Simulation summary

With GFN1-xTB (tight binding), we obtain for anatase TiO2 in I41/amd (-3% biaxial strain in the (110) plane) (remark: doubtful) a hole effective mass m<sub>h</sub>* harmonically averaged over directions of 1.382 m₀. Experimentally, unstrained TiO2 (anatase, I41/amd) has a hole mass of 0.8 m_e.

With DFT (PBE), we obtain for Ge5STe4 in Cm (+2.4% biaxial strain in the (001) plane) a hole effective mass m<sub>h</sub>* harmonically averaged over directions of 0.292 m₀, a strain energy per atom of 4.963 meV per atom and a mean biaxial stress (tension positive) of 1.197 GPa.

With DFT (PBE), we obtain for Pb2SnTiO6 in Fm-3m (-2.25% biaxial strain in the (001) plane) a hole effective mass m<sub>h</sub>* harmonically averaged over directions of 0.444 m₀.

Calculations on ordered W<sub>0.25</sub>Mo<sub>0.75</sub>S<sub>2</sub> in P-6m2 with r2SCAN meta-GGA yield a hole effective mass m<sub>h</sub>* harmonically averaged over directions of 0.686 m₀.

With DFT (PBE), we obtain for LiAgNb2O6 in R3 (remark: doubtful) a hole effective mass m<sub>h</sub>* harmonically averaged over directions of 2.631 m₀.

Calculations on CdGeTi<sub>2</sub>O<sub>6</sub> in R3 with PBEsol+U yield a hole effective mass m<sub>h</sub>* harmonically averaged over directions of 2.800 m₀.

Calculations on YLuTa<sub>2</sub>O<sub>8</sub> in P2 (+2.4% isotropic strain within the (010) plane) with SCAN (remark: doubtful) yield a hole effective mass m<sub>h</sub>* harmonically averaged over directions of 1.630 m₀.

Calculations on RbBiO<sub>2</sub> in R-3m with PBE+D3(BJ) yield a hole effective mass m<sub>h</sub>* harmonically averaged over directions of 1.812 m₀, an arithmetic mean of the Voigt and Reuss shear moduli of 38.17 GPa, a Hill-averaged Young's modulus of 96.92 GPa, an elastic stiffness constant C<sub>11</sub> of 133.3 GPa and an elastic stiffness constant C<sub>12</sub> of 44.94 GPa.

With PBE+D3(BJ), we obtain for Sb₄S₂TeSeI₄ in Pm, no. 6 a hole effective mass m<sub>h</sub>* harmonically averaged over directions of 1.555 m₀.

Calculations on K2AgBi in Cmcm (-1.5% uniaxial strain along [100]) with GLLB-SC yield a hole effective mass m<sub>h</sub>* harmonically averaged over directions of 1.679 m₀.

Calculations on Bi2S3 in R-3m with PBE+D3(BJ) yield a hole effective mass m<sub>h</sub>* harmonically averaged over directions of 0.339 m₀.

Calculations on a freestanding sheet of PbCl<sub>2</sub> with DFT (PBEsol) yield a hole effective mass m<sub>h</sub>* harmonically averaged over directions of 1.830 m₀ and an average in-plane Young's modulus of the sheet of 15.84 N/m.

Calculations on ordered Ba<sub>0.5</sub>Ca<sub>0.5</sub>TiO<sub>3</sub> in Amm2 with DFT-LDA yield a hole effective mass m<sub>h</sub>* harmonically averaged over directions of 1.283 m₀.

With r2SCAN meta-GGA, we obtain for CsNbO<sub>3</sub> in R3m (remark: doubtful) a hole effective mass m<sub>h</sub>* harmonically averaged over directions of 2.404 m₀.

Calculations on HfSn<sub>2</sub>SiO<sub>8</sub> in Cmm2 ([010] axis strained uniaxially by -2.25%) with DFT (PBEsol) yield a hole effective mass m<sub>h</sub>* harmonically averaged over directions of 1.630 m₀, a strain energy per atom of 8.608 meV per atom and a tension-positive uniaxial stress of -10.88 GPa.

With DFT (PBE), we obtain for NaTaSeS in P-6m2 (remark: doubtful) a hole effective mass m<sub>h</sub>* harmonically averaged over directions of 0.490 m₀.

With rev-vdW-DF2, we obtain for Ge<sub>2</sub>BiSbTe<sub>5</sub> in P3m1 a hole effective mass m<sub>h</sub>* harmonically averaged over directions of 0.062 m₀.

With MS2, we obtain for Mg5CdO6 in C2/m (+1.5% biaxial strain in the (001) plane) a hole effective mass m<sub>h</sub>* harmonically averaged over directions of 1.302 m₀, a strain energy per atom of 4.577 meV per atom and a mean biaxial stress (tension positive) of 5.067 GPa.

With r2SCAN+D3(BJ)-ATM, we obtain for K3TaO8 in I-42m (+1.5% biaxial strain in the (001) plane, other dimensions held) a hole effective mass m<sub>h</sub>* harmonically averaged over directions of 4.044 m₀, a strain energy per atom of 2.444 meV per atom and a mean biaxial stress (tension positive) of 1.677 GPa.

With PBE+D3(BJ), we obtain for AuInCl4 in C2/m (at 2 GPa) (remark: doubtful) a hole effective mass m<sub>h</sub>* harmonically averaged over directions of 2.654 m₀.

With DFT (PBEsol), we obtain for ZrGeSi<sub>2</sub>O<sub>8</sub> in C2 (-4.5% isotropic strain within the (100) plane) (remark: doubtful) a hole effective mass m<sub>h</sub>* harmonically averaged over directions of 3.134 m₀.

With DFT (PBE), we obtain for ordered Ta<sub>0.5</sub>Nb<sub>0.5</sub>VO<sub>5</sub> in Pm a hole effective mass m<sub>h</sub>* harmonically averaged over directions of 2.537 m₀.

Calculations on defect chalcopyrite CdIn<sub>2</sub>Se<sub>4</sub> in I-4 with DFT (PBE) yield a hole effective mass m<sub>h</sub>* harmonically averaged over directions of 0.258 m₀.

With DFT (PBEsol), we obtain for ordered Ba<sub>0.5</sub>Sr<sub>0.5</sub>TiO<sub>3</sub> in Fm-3m (remark: doubtful) a hole effective mass m<sub>h</sub>* harmonically averaged over directions of 1.114 m₀.

With PBE+D3(BJ), we obtain for ordered AlP<sub>0.5</sub>As<sub>0.5</sub> in R3m ([0001] axis strained uniaxially by +1.5%) a hole effective mass m<sub>h</sub>* harmonically averaged over directions of 0.272 m₀.

Calculations on ordered Mg<sub>0.625</sub>Cd<sub>0.375</sub>Se in P222 with DFT (PBEsol) yield a hole effective mass m<sub>h</sub>* harmonically averaged over directions of 0.372 m₀.

Calculations on GeBi<sub>3</sub>SbTe<sub>7</sub> in P3m1 (under biaxial strain of +2.4% in the (0001) plane, other dimensions fixed) with r2SCAN+rVV10 yield a hole effective mass m<sub>h</sub>* harmonically averaged over directions of 0.266 m₀, a strain energy per atom of 10.38 meV per atom and a mean biaxial stress (tension positive) of 2.044 GPa.

Calculations on TaVO<sub>5</sub> in Pmn2<sub>1</sub> (fixed TaNbO<sub>5</sub> cell) with PBEsol+U yield a hole effective mass m<sub>h</sub>* harmonically averaged over directions of 2.346 m₀.

Calculations on SiO<sub>2</sub> in C2/c ([100] axis strained uniaxially by -2.25%) with DFT (PBEsol) (remark: doubtful) yield a hole effective mass m<sub>h</sub>* harmonically averaged over directions of 1.881 m₀.

Calculations on huntite-type LaFe<sub>3</sub>B<sub>4</sub>O<sub>12</sub> (+0.75% isotropic strain within the (0001) plane) with r2SCAN meta-GGA (remark: not the ground state; doubtful) yield a hole effective mass m<sub>h</sub>* harmonically averaged over directions of 2.513 m₀.

With r2SCAN+D3(BJ), we obtain for SnF<sub>4</sub> in I4/mmm a hole effective mass m<sub>h</sub>* harmonically averaged over directions of 3.072 m₀.

Calculations on a freestanding sheet of ordered PbS<sub>0.5</sub>Se<sub>0.5</sub> with DFT (PBEsol) (remark: doubtful) yield a hole effective mass m<sub>h</sub>* harmonically averaged over directions of 0.157 m₀.